Calculated properties

Task: estimate the PBEsol result for neutral interstitial Mg in magnesium scandium selenide spinel (pure-element reservoirs, 28-atom supercell).
Answer: formation energy 0.3 eV

Q: What does r2SCAN+rVV10 give for a neutral Te vacancy (site 2 of 3) in Ge₅Te₆ (space group C2/m, no. 12) (Ge-rich case, periodic cell with 33 atoms) (remark: doubtful: it includes the strain energy of another functional's geometry)?
A: The formation energy is 0.6 eV.